We ran optB88-vdW//r2SCAN+rVV10 on the reaction Mo(CO)6 → Mo(CO)5* + CO* at a full inhibitor layer of trimethylamine (bound by NMe3 → C3H8N* + ½ H2; 3.3 per nm²), less one molecule per cell, on bare molybdenum(110) (A = 1.54 nm² per cell) (remark: not checked against measurements; the inhibitors move aside, over an unknown barrier) and found that its reaction energy from the separated reactants to the adsorbed products is -4.23 eV.
When the reaction Ru(C6H6)* + O* → Ru(cyclo[CCHCHCHCHCH])* + OH* on Ru(10-11) is calculated with rev-vdW-DF2 (remark: this method puts whole depositions too far uphill), the reaction energy for separately adsorbed reactants and products is 0.28 eV.
When the elementary step CH$_3$OH* + * → CH$_3$* + OH* on Si-terminated TiSi$_2$(111) in the C54 phase is calculated with r2SCAN+rVV10//rev-vdW-DF2 (remark: not checked against measurements), the reaction energy for separately adsorbed reactants and products is -1.37 eV.
We ran RPBE//rev-vdW-DF2 on splitting of CCH$_2$CH$_2$CCCH$_2$CHC* into CCH$_2$CH$_2$C* and CCH$_2$CHC* on the (211) face of iridium with preadsorbed oxygen at 3.7 × 10¹⁴ cm⁻² (in-plane cell area 1.09 nm²) (remark: not checked against measurements; the layer rearranges into a higher form than its reference, and a lower one may exist) and found that its reaction energy for separately adsorbed reactants and products is -0.10 eV.
When the etch step (*Si)SiI3 + I(g) → *Si• + SiI4(g) (I• breaking the last Si-Si back bond) on mono-H-terminated Si(111), one H per top-layer Si (surface area of 1.15 nm² per cell) is calculated with HSE06-D3(BJ)//r2SCAN+rVV10 with a ωB97M-V cluster correction (remark: not checked against measurements; its electronic state is in doubt; without the halogen atom's spin-orbit coupling), the reaction energy from the separated reactants to the adsorbed products, before desorption is -0.52 eV.
When WO$_2$I$_2$(ads) → WO$_2$I(ads) + I(ads) on Si-terminated tetragonal WSi$_2$(112) is calculated with RPBE//rev-vdW-DF2 (remark: this method puts whole depositions too far uphill; the surface itself rearranges), the reaction energy for separately adsorbed reactants and products is -1.21 eV.
We ran r2SCAN+rVV10//rev-vdW-DF2 on the dissociation of adsorbed CH$_3$CCH into adsorbed CH$_3$CC and H on Rh(111) (remark: not checked against measurements; the slab's lower magnetic state isn't used) and found that its reaction energy for separately adsorbed reactants and products is 0.20 eV.
When CH$_3$NC(CH$_3$)NCH$_2$* → CH$_3$NC(CH$_3$)NCH* + H* on Co/Si-terminated CoSi(100) is calculated with r2SCAN+rVV10//rev-vdW-DF2 (remark: not checked against measurements; the slab's lower magnetic state isn't used), the reaction energy for separately adsorbed reactants and products is 0.45 eV.
When the reaction [C2H5O]* + MoCl5 → Cl* + [C2H5O]MoCl4 at a full inhibitor layer of ethanol (bound by EtOH + OH* → C2H5O* + H2O; 3.4 per nm²) on amorphous MoO$_3$ surface bearing 4.1 OH groups per square nanometer, a model of the native oxide on Mo metal (A = 1.46 nm² per cell) is calculated with optB88-vdW//r2SCAN+rVV10 (remark: not checked against measurements; in the adsorbed product the ligand only bridges to the surface; one patch of a glass that a learned potential made), the reaction energy from the separated reactants to the adsorbed products is -1.13 eV.
We ran optB88-vdW//r2SCAN+rVV10 on the reaction NH2* + Hthd → thd* + NH3 (Hthd = 2,2,6,6-tetramethyl-3,5-heptanedione (enol)) on a-Si$_3$N$_4$ slab terminated by NH$_2$ (4.3 nm⁻²) and NH (4.3 nm⁻²) (A = 2.33 nm² per cell) (remark: not checked against measurements; its edge-sharing tetrahedra may be unusually reactive; one patch of a glass that a learned potential made; the slab has a lower form) and found that its overall energy change of reaction from isolated reactants to isolated products is -0.61 eV.
We ran r2SCAN+rVV10//rev-vdW-DF2 on the reaction Al(C2H5)2Br* → Al(C2H5)Br* + C2H5* on Al-terminated γ-TiAl(110) (remark: this method puts whole depositions too far uphill; the slab's lower magnetic state isn't used) and found that its reaction energy for separately adsorbed reactants and products is 0.03 eV.
We ran optB88-vdW//rev-vdW-DF2 on scission of surface-bound Ti(HI)(NH)I$_2$ into surface-bound Ti(NH)I$_2$ and HI on the N/Ti termination of TiN(100) (remark: this method puts whole depositions too far uphill) and found that its reaction energy for separately adsorbed reactants and products is 0.06 eV.
When the reaction [C6H6N]* + TaCl5 → Cl* + [C6H6N]TaCl4 at a full inhibitor layer of aniline (bound by aniline → C6H6N* + ½ H2; 5.4 per nm²), less one molecule per cell, on bare copper(111) (A = 1.48 nm² per cell) is calculated with r2SCAN+rVV10 (remark: not checked against measurements), the overall energy change of reaction from isolated reactants to isolated products is -0.77 eV.
When the reaction Ta(CH3)Br4* → TaBr4* + CH3* on Al-terminated Al3Ta(110) is calculated with rev-vdW-DF2 (remark: this method puts whole depositions too far uphill), the reaction energy for separately adsorbed reactants and products is -0.94 eV.
We ran optB88-vdW//rev-vdW-DF2 on the reaction Ta(N(CH3)2)3N* + H* → Ta(N(CH3)2)2N* + HN(CH3)2* on N-terminated ε-TaN(10-11) (remark: this method puts whole depositions too far uphill) and found that its reaction energy for separately adsorbed reactants and products is -0.14 eV.
We ran r2SCAN+rVV10 on the reaction [C5H7O2]* + Ru(tmm)(CO)3 → [C5H7O2]Ru(tmm)(CO)2* + CO (Ru(tmm)(CO)3 = tricarbonyl(trimethylenemethane)ruthenium) at a full inhibitor layer of acetylacetone (enol) (bound by Hacac → C5H7O2* + ½ H2; 2.7 per nm²) on bare tungsten(110) (A = 1.48 nm² per cell) (remark: not checked against measurements) and found that its reaction energy from the separated reactants to the adsorbed products is 0.67 eV and its overall energy change of reaction from isolated reactants to isolated products is 2.52 eV.
When the reaction O-H* + Ru(EtCp)(dmpd) → O-Ru(EtCp)* + Hdmpd (Ru(EtCp)(dmpd) = (2,4-dimethylpentadienyl)(ethylcyclopentadienyl)ruthenium) at a full inhibitor layer of (dimethylamino)trimethylsilane (bound by SiMe3(NMe2) + H* → SiC3H9* + C2H7N; 2.8 per nm²) on a-SiO$_2$ slab with 4.1 surface OH per nm² (A = 1.45 nm² per cell) is calculated with HSE06-D3(BJ)//r2SCAN+rVV10 (remark: not checked against measurements; one patch of a glass that a learned potential made; the slab has a lower form), the reaction energy from the separated reactants to the adsorbed products is 1.76 eV and the overall energy change of reaction from isolated reactants to isolated products is 1.43 eV.
When the reaction Al-O + H2O → Al-OH + H-O of one molecule with one Al-O bond in amorphous Al2O3 (mean over 3 typical bonds) is calculated with r2SCAN on r2SCAN+rVV10 geometries (remark: the same calculation in r2SCAN+rVV10 missed its lab check on reaction energies; a learned potential made the glass; the search is unsure in glasses with a metal; many such bonds gave no path; at some sites the attacked bond doesn't fully break; at some sites it includes a lasting rearrangement of the glass), the ΔE$_{rxn}$ (vs. free molecule + empty glass, negative = favourable) is 0.78 eV.
We ran rev-vdW-DF2 on the reaction SiCl* → Cl* + Si* on Si-terminated TaSi$_2$(10-12) (remark: not checked against measurements) and found that its reaction energy for separately adsorbed reactants and products is -0.10 eV.
When the reaction HfCl4 → HfCl3* + Cl* at a full inhibitor layer of 3-hexyne (bound by hexyne + H* → C6H11*; 2.5 per nm²) on a-HfO$_2$ slab with 6.7 surface OH per nm² (A = 1.19 nm² per cell) is calculated with r2SCAN+rVV10 (remark: not checked against measurements; includes a rearrangement of the surface; one patch of a glass that a learned potential made), the reaction energy from the separated reactants to the adsorbed products is -1.21 eV.
We ran RPBE//rev-vdW-DF2 on the reaction cyclo[CCHCHCHCH]* → cyclo[CCCHCHCH]* + H* on Si-terminated PtSi(011) (axes b < a < c) (remark: not checked against measurements) and found that its reaction energy for separately adsorbed reactants and products is -0.06 eV.
We ran rev-vdW-DF2 on the elementary step Cu(CH$_3$NC(CH$_3$)NCH$_2$)* ⟶ Cu* + CH$_3$NC(CH$_3$)NCH$_2$* on Al-terminated θ-phase CuAl$_2$(001) (remark: this method puts whole depositions too far uphill; the surface itself rearranges) and found that its reaction energy for separately adsorbed reactants and products is -0.30 eV.
When the reaction CoO(iPr-amd)* → Co(iPr-amd)* + O* on Co(0001) (iPr-amd: N,N'-diisopropylacetamidinate) is calculated with r2SCAN+rVV10//rev-vdW-DF2 (remark: this method puts whole depositions too far uphill), the reaction energy for separately adsorbed reactants and products is 0.55 eV.
We ran r2SCAN+rVV10//rev-vdW-DF2 on the cyclo[CCCHCHCH](a) → CCHCHCHC(a) step on a CoAl(110) slab with mixed Al–Co termination (remark: not checked against measurements; the energy of spin polarization is rev-vdW-DF2's; the slab's lower magnetic state isn't used) and found that its reaction energy for separately adsorbed reactants and products is -1.20 eV.